amorphous SiO2 with 4.1 OH per nm², reaction O-H* + HfCp(OMe)3 → O-Hf(C5H5)(OMe)2* + MeOH (HfCp(OMe)3 = (cyclopentadienyl)trimethoxohafnium) at a full inhibitor layer of (dimethylamino)trimethylsilane (bound by SiMe3(NMe2) + H* → SiC3H9* + C2H7N; 2.8 per nm²), less one molecule per cell,, 1.45 nm² cell / r2SCAN+rVV10 (remark: one patch of a glass that a learned potential made; the slab has a lower form) / partial charge of the reacting H atom at the transition state from Bader analysis: 0.66 e / partial charge of the reacting Hf atom at the transition state from Bader analysis: 2.55 e